[r2SCAN+D3(BJ)-ATM+SOC] InGaSe2I2 (No. 1) (remark: doubtful: it includes the strain energy of another functional's geometry): mixing energy relative to GaSeI and InSeI in the C2/m structure = 11.34 meV/atom